{"formula": "(100) As2 Te2 Ti1 Zr1 surface", "sg": "#44", "case": "3.6 Å film", "xc": "r²SCAN", "conduction band minimum below the vacuum level [eV]": 4.42}
{"formula": "Mg1 Pb1 Pd4 Sn1 Y1", "sg": "#12", "xc": "GGA-PBEsol", "formation energy from the elements [eV per atom]": -0.68}
{"formula": "hafnium tantalum selenide (Hf₄TaSe₁₀)", "sg": "#12", "case": "neutral hydrogen at an interstitial site (Hᵢ), 30-atom cell, from the pure elements", "xc": "MACE-MPA-0 (machine-learned potential)", "remark": "doubtful: it includes the strain energy of another functional's geometry", "ΔE_f [eV]": 0.83}
{"formula": "KAsF6", "sg": "C2/m", "case": "(001) surface, 16.8 Å film", "xc": "GGA-PBEsol", "calculated E_gap [eV]": 5.49}